Simulation summary

According to ωB97X-D3(BJ), gaseous GaH3(AsH3)⁺ (doublet, cation of: (arsine)trihydridogallium) has a maximum Hirshfeld spin population (α − β) of one monoatomic hydrogen ligand on the central gallium of 0.31 and a Hirshfeld spin population on the arsine ligand of 0.02.
According to ωB97X-D3(BJ), gaseous GaH3(NCMe)⁺ (doublet, cation of: (acetonitrile)trihydridogallium) has a maximum Hirshfeld spin population (α − β) of one monoatomic hydrogen ligand on the central gallium of 0.33 and a Hirshfeld spin population on the acetonitrile ligand of 0.02.